{"compound": "Ga4AlN5", "space_group": "Imm2", "system": "carbon-on-nitrogen substitution (CN) (next to 4 Ga), 1 in 25", "method": "TM", "calculated width of the largest electronic gap close to E_F [eV]": 1.920, "calculated electronic gap between occupied and empty levels [eV]": 0.000, "experiment": "Al0.2Ga0.8N (alloy, P63mc): optical gap = 3.88 eV (film, n-type, on sapphire, from transmission cut-off near 320 nm, nominal composition, optical transmission)"}
{"compound": "SnSi3C", "space_group": "Imm2", "system": "gallium-on-carbon substitution (GaC) (next to 4 Sn), 1 in 10", "method": "DFT (PBEsol)", "density of states N(E) averaged over approximately E_F ± 0.4 eV [states/eV per atom]": 0.115}
{"compound": "Sr2CoReO6", "space_group": "P21/c", "system": "(010) surface, 5.5 Å film", "method": "HISS", "remark": "not the ground state", "calculated electronic band gap [eV]": 3.01}
{"compound": "ThZrTiO6 (010) surface", "space_group": "Cm", "system": "3.9 Å film", "method": "HSE06 hybrid DFT", "calculated electronic band gap [eV]": 5.45}